At the DFT-r2SCAN level, Sr4Au9Al13 (P-6m2) shows an average Bader volume per Sr atom of 18.4 Å³, an average Bader volume per Au atom of 34.9 Å³ and an average Bader volume per Al atom of 10.0 Å³.
At the r2SCAN+U level, FeNiNa2F7 weberite shows an average Bader volume per Na atom of 9.0 Å³, an average Bader volume per Ni atom of 8.5 Å³, an average Bader volume per Fe atom of 7.3 Å³ and an average Bader volume per F atom of 14.9 Å³.
According to r2SCAN+rVV10, Bi4AgRh3Sr2 (P-4m2) has an average Bader volume per Sr atom of 20.2 Å³, an average Bader volume per Rh atom of 23.9 Å³, an average Bader volume per Ag atom of 22.1 Å³ and an average Bader volume per Bi atom of 28.0 Å³.
At the DFT-r2SCAN level, Zn11RhHf (C2/m) shows an average Bader volume per Hf atom of 16.4 Å³, an average Bader volume per Rh atom of 17.8 Å³ and an average Bader volume per Zn atom of 14.1 Å³.
At the DFT-r2SCAN level, Ru5Sc6As (Immm) shows an average Bader volume per Sc atom of 10.1 Å³, an average Bader volume per Ru atom of 23.0 Å³ and an average Bader volume per As atom of 23.8 Å³.
According to DFT-r2SCAN, La2Au3ZnAl4 (P-4m2) has an average Bader volume per La atom of 22.4 Å³, an average Bader volume per Au atom of 33.3 Å³, an average Bader volume per Zn atom of 20.5 Å³ and an average Bader volume per Al atom of 10.2 Å³.
At the r2SCAN+rVV10 level, RbPtPaTe3 (Cmcm) shows an average Bader volume per Rb atom of 27.7 Å³, an average Bader volume per Pt atom of 25.3 Å³, an average Bader volume per Pa atom of 21.3 Å³ and an average Bader volume per Te atom of 38.7 Å³.
At the r2SCAN+rVV10 level, HgCu2GeTeSe3 (Cm) shows an average Bader volume per Cu atom of 15.6 Å³, an average Bader volume per Hg atom of 26.6 Å³, an average Bader volume per Ge atom of 17.8 Å³, an average Bader volume per Te atom of 33.7 Å³ and an average Bader volume per Se atom of 28.0 Å³.
At the DFT-r2SCAN level, rubidium periodate (RbIO4) (I41/a) shows an average Bader volume per Rb atom of 26.2 Å³, an average Bader volume per I atom of 12.2 Å³ and an average Bader volume per O atom of 18.8 Å³.
At the r2SCAN+rVV10 level, MgBaGeS4 (P21/m) shows an average Bader volume per Ba atom of 26.8 Å³, an average Bader volume per Mg atom of 6.3 Å³, an average Bader volume per Ge atom of 12.2 Å³ and an average Bader volume per S atom of 30.8 Å³.
At the DFT-r2SCAN level, Ga2WTi3 (P4/mmm) shows an average Bader volume per Ti atom of 11.1 Å³, an average Bader volume per W atom of 22.0 Å³ and an average Bader volume per Ga atom of 19.7 Å³.
According to DFT-r2SCAN, Zr4C3N (Pm-3m) has an average Bader volume per Zr atom of 11.4 Å³, an average Bader volume per C atom of 14.5 Å³ and an average Bader volume per N atom of 13.2 Å³.
At the DFT-r2SCAN level, V3Ga (Cmcm) shows an average Bader volume per V atom of 12.4 Å³ and an average Bader volume per Ga atom of 17.2 Å³.
According to DFT-r2SCAN, Fe5Ni6Cu (Cmmm) has an average Bader volume per Fe atom of 10.7 Å³, an average Bader volume per Ni atom of 11.7 Å³ and an average Bader volume per Cu atom of 10.9 Å³.
According to DFT-r2SCAN, Au4Ba3 (R-3) has an average Bader volume per Ba atom of 26.9 Å³ and an average Bader volume per Au atom of 33.6 Å³.
At the r2SCAN+rVV10 level, PuY3Rb4Se8 (R-3m) shows an average Bader volume per Rb atom of 28.2 Å³, an average Bader volume per Y atom of 15.5 Å³, an average Bader volume per Pu atom of 21.7 Å³ and an average Bader volume per Se atom of 38.5 Å³.
According to DFT-r2SCAN, Al3TiY2 (R-3m) has an average Bader volume per Y atom of 17.6 Å³, an average Bader volume per Ti atom of 16.1 Å³ and an average Bader volume per Al atom of 24.8 Å³.
At the DFT-r2SCAN level, NiMgCaH4 (P213) shows an average Bader volume per Ca atom of 14.2 Å³, an average Bader volume per Mg atom of 6.0 Å³, an average Bader volume per Ni atom of 17.7 Å³ and an average Bader volume per H atom of 9.3 Å³.
At the DFT-r2SCAN level, Hg2CeF8 (I-42m) shows an average Bader volume per Ce atom of 14.5 Å³, an average Bader volume per Hg atom of 18.3 Å³ and an average Bader volume per F atom of 14.7 Å³.
At the DFT-r2SCAN level, Ir7Dy4Ge6 (Im-3m) shows an average Bader volume per Dy atom of 14.3 Å³, an average Bader volume per Ir atom of 19.9 Å³ and an average Bader volume per Ge atom of 15.7 Å³.
At the DFT-r2SCAN level, CuNdSi (P63/mmc) shows an average Bader volume per Nd atom of 20.0 Å³, an average Bader volume per Cu atom of 17.4 Å³ and an average Bader volume per Si atom of 23.5 Å³.
At the DFT-r2SCAN level, Sc3Ni7Si4 (C2/m) shows an average Bader volume per Sc atom of 10.1 Å³, an average Bader volume per Ni atom of 13.7 Å³ and an average Bader volume per Si atom of 14.5 Å³.
At the DFT-r2SCAN level, CuK2RbF6 (P21/c) shows an average Bader volume per Rb atom of 25.0 Å³, an average Bader volume per K atom of 19.9 Å³, an average Bader volume per Cu atom of 7.0 Å³ and an average Bader volume per F atom of 16.1 Å³.
According to DFT-r2SCAN, Cd2SiAs4 (Pnma) has an average Bader volume per Cd atom of 22.3 Å³, an average Bader volume per Si atom of 14.2 Å³ and an average Bader volume per As atom of 27.7 Å³.